Computed values

When V_O + 2 H near the a-Al2O3/a-SiO2 interface (in the amorphous Al2O3, 5.2 Å away from interface 1) is calculated with HSE06 (remark: one site in one model; shallow levels aren't counted; the passivant doesn't stay bonded at the defect; includes a wider rearrangement of the stack), the stable charge state q at E_F = E_V (amorphous Al2O3) is 4 e and the q(E_F = E_CBM), a-Al2O3 is 0.00 e.